Computed values

crystal	case	functional	remark	result
α-cristobalite SiO₂(101) surface with 2.4 OSi(CH3)3 and 2.4 OH groups per nm²	W atom (in a molecule with no bond to the surface; bonded to 4 N) of intact adsorbed W(NtBu)2(NMe2)2, adsorbate coverage of 0.61 per nm²	HSE06 ΔSCF on r2SCAN+rVV10 geometries	not checked against measurements; one of several forms of this termination; less sure for a transition metal in a compound	core-level W 4f7/2 binding-energy shift (relative to W bonded to 4 N in gaseous W(NtBu)2(NMe2)2) -0.65 eV
clean α-Al₂O₃(0001)	W atom (in Cl2OW; bonded to O and 2 Cl, and to 2 O of the surface) of reacted WOCl4 (split into Cl2OW (on Al and O) and 2 × Cl (on Al)), adsorbate coverage of 0.73 per nm²	HSE06 ΔSCF on r2SCAN+rVV10 geometries	not checked against measurements; other products may be lower; less sure, as electrons probably drifted into a level that the hole pulls down; less sure for a transition metal in a compound	W 4f7/2 CLS (ref. W bonded to O and 4 Cl in WOCl₄ gas) -2.06 eV